post-perovskite IrNaO3, r2SCAN structure, axes a < c < b; LAK; ballistic conductance per unit area across the (111) plane: 0.653 ×10¹⁵ S/m²
amorphous InGaZnO4 (cooled at 270 K/ps), O atom (of those within 4 Å) whose 1s level changes most at an O vacancy (charge +2); r2SCAN with half a core hole (remark: such values missed their lab check; a learned potential made the glass; some sites aren't minima in HSE06; some sites include a lasting rearrangement of the glass); 16-site mean of the normalised first moment M1/M0 of the O K-edge XAS (528–548 eV integration window, 1 eV broadening, calibrated against the measured ZnO peak): 538.83 eV; centroid energy Ec of the O K-edge X-ray absorption spectrum (integration window 528–548 eV, 1 eV broadening, measured ZnO peak as energy calibrant, smallest value for 16 sites): 538.43 eV; O K-edge absorption centroid (528–548 eV, 1 eV broadening, calibrated to the measured ZnO peak, maximum over 16 sites): 539.33 eV; 1-standard-deviation spread in the center of gravity of the O K-edge absorption spectrum over 16 sites: 0.26 eV; centre of gravity of the oxygen K-edge absorption spectrum in the range 528–548 eV (broadened by 1 eV, calibrated to the experimental ZnO peak), mean for the 3 sites with 1 In and 2 Ga nearest neighbours: 538.89 eV; O K-edge XAS centroid (528–548 eV, 1 eV broadening, calibrated to the measured ZnO peak, averaged over the 4 O sites bonded to 1 In, 1 Ga and 2 Zn): 538.76 eV
CH3C(CH2)OH* → CH2C(CH2)OH* + H* on Cu(111); rev-vdW-DF2 (remark: this method missed its lab check); forward activation barrier from the adsorbed reactant: 1.17 eV; ETS − E(gas-phase reactant): 0.56 eV
gas-phase reaction WCl5 + Si(O)(OSiH3)2 → W(OSiCl(OSiH3)2)Cl4, second reactant: a molecular model of a silanone, which is an Si=O; surface modeled: silica; ωB97X-D3(BJ); r(W–Cl) of the reacting bond in the first reactant: 2.30 angstrom; Mayer bond index for the W-Cl bond that reacts in the first reactant: 1.10; first reactant's Hirshfeld charge on tungsten: 0.51 e
the gas-phase dissociative electron attachment e⁻ + MgH(NMe2) → Mg(NMe2)⁻ + H; CCSD(T)//ωB97X-D3(BJ) (remark: not checked against measurements); thermodynamic energy threshold E_thr at 0 K: 1.76 eV
N on the O site of an amorphous Al2O3 film stacked between Pt(111) electrodes, 1.1 Å from the electrode's outer plane at interface 1, at a site bonded to 2 Al + 1 Pt, 9.9×10¹³ per cm²; PBEsol (remark: one site in one model; the defect moves or rebonds away from this site; includes a wider rearrangement of the stack; another form of the defect shifts it differently; only its sign was checked against measurements); ΔΦe, positive for increasing effective work function: 0.03 eV
cubic indium(III) oxide, Mg-Si pair (Mg_In–Si_In), charge 0, on the In site with 6 O at 2.13 to 2.23 Å; r2SCAN (remark: such values missed their lab check); initial-state O 1s core-level binding energy shift relative to the pristine crystal for an atom 1.1 Å from the defect center: -0.27 eV; initial-state O 1s core-level binding energy shift relative to the pristine crystal for an atom 2.4 Å from the defect center: -0.38 eV; initial-state O 1s core-level binding energy shift relative to the pristine crystal for an atom 2.5 Å from the defect center: 0.38 eV; initial-state O 1s core-level binding energy shift relative to the pristine crystal for an atom 2.6 Å from the defect center: 0.39 eV; initial-state O 1s core-level binding-energy shift relative to the perfect crystal (single atom 2.7 Å from the defect center, lower value of the 2 inequivalent sites at that distance): -0.44 eV; initial-state O 1s core-level shift (CLS, binding-energy scale) from pristine bulk for one atom in the shell 2.7 Å from the defect center, higher in value of the shell's 2 site classes: -0.27 eV
Sc-doped tetragonal (P42/nmc) Hf0.5Zr0.5O2 with Sc on 6.25% of cation sites and compensating vacancies on 1.56% of O sites, clamped to the polar phase's (111) plane at 0% biaxial strain, in its own lowest orientation, one quasi-random Hf15Zr15Sc2O63 cell; LDA (remark: the same calculation in r2SCAN+rVV10 missed its lab check); film energy relative to the polar orthorhombic phase (Pca2_1) film: 20.0 meV per formula unit
one fluorine atom introduced into the amorphous Ti35Si22N43 structure, in one cell, at the most stable site, with nearby atoms Ti 2.02, Ti 2.02, N 2.59 Å away, without zero-point energy; PBEsol on rescaled r2SCAN geometries (remark: not checked against measurements; a learned potential made the glass); absorption energy per atom at the most stable site relative to F2 gas: -4.01 eV
TMS-functionalized α-cristobalite SiO2(101) with 2.4 O-TMS and 2.4 OH per nm², surface O atom (bonded to H and Si, and to Al of the adsorbate; 3.4 Å below the adsorbate-free surface's top heavy atom) beside intact adsorbed AlMe2Cl, coverage 0.61 per nm²; r2SCAN on r2SCAN+rVV10 geometries (remark: one of several forms of this termination); ground-state Bader charge of O: -1.52 e; Bader charge of O with the core hole (hole charge included): -0.95 e
gas-phase EI fragmentation BOF + e⁻ → [BO]⁺ + F + 2e⁻; ωB97M-V//ωB97X-D3(BJ) (remark: not checked against measurements); thermodynamic energy threshold E_thr at 0 K: 19.95 eV
CCHCH(O)CC adsorbed on the Ru(10-15) surface; optB88-vdW//rev-vdW-DF2 (remark: the same calculation in rev-vdW-DF2 missed its lab check); reaction energy to form it from the gases CH4, H2O and H2: 5.15 eV
HfO2 (monoclinic, P21/c), clamped to the polar phase's (001) plane at 0% biaxial strain, in its own lowest orientation; LDA (remark: not checked against measurements); theoretical band-gap energy: 4.0 eV
isolated system of one neutral sodium atom and one neutral rhenium atom, lowest electronic state found, relative to the separate atoms; scalar-relativistic ωB97M-V (remark: not checked against measurements); pair interaction energy at an interatomic distance of 0.6 Å: 655.5 eV; pair interaction energy at an interatomic distance of 0.7 Å: 377.1 eV; pair interaction energy at an interatomic distance of 0.8 Å: 231.5 eV
(2×1)-reconstructed Si0.5Ge0.5(100) with each dimer atom capped by one H, (dimethylamino)trimethylsilane adsorbed, 1.22 nm² cell; transition-state theory on rev-vdW-DF2//r2SCAN+rVV10 (remark: not checked against measurements; one random arrangement of the alloy); lg(k_des/s⁻¹), molecular desorption, T = 150 °C: 12.6
amorphous Si3N4 with 4.3 NH2 and 4.3 NH per nm², reaction [C2H3O2]* + Hf(MeCp)2Me(OMe) → Me* + [C2H3O2]Hf(MeCp)2(OMe) (Hf(MeCp)2Me(OMe) = methoxo(methyl)bis(methylcyclopentadienyl)hafnium) at a full inhibitor layer of acetic acid (bound by AcOH + NH2* → C2H3O2* + NH3; 4.3 per nm²), 1.16 nm² cell, gas at 10 Pa; transition-state theory on HSE06-D3(BJ)//r2SCAN+rVV10 (remark: not checked against measurements; an unconfirmed saddle; its edge-sharing tetrahedra may be unusually reactive; one patch of a glass that a learned potential made; the separated products may be too high; the slab has a lower form; with estimated vibrations); lg(r_net / s⁻¹) per site, competing pathways excluded, T = 150 °C: -29.4; lg(r_net / s⁻¹) per site, competing pathways excluded, T = 250 °C: -24.8; lg(r_net / s⁻¹) per site, competing pathways excluded, T = 350 °C: -21.6